{"formula": "ZnGeI4", "case": "freestanding sheet", "xc": "PW91", "E_vac − E_CBM [eV]": 4.0}